{"compound": "Sc₆PtSe₅ (scandium platinum selenide)", "space_group": "C2/m, #12", "system": "(010) facet, t_film = 17.2 Å", "method": "EV93", "work function φ [eV]": 2.6}
{"compound": "SrRhAs", "space_group": "P63/mmc", "system": "neutral As vacancy, 24-atom cell, from the pure elements", "method": "PET-OMat-S (machine-learned potential)", "formation enthalpy [eV]": 2.9}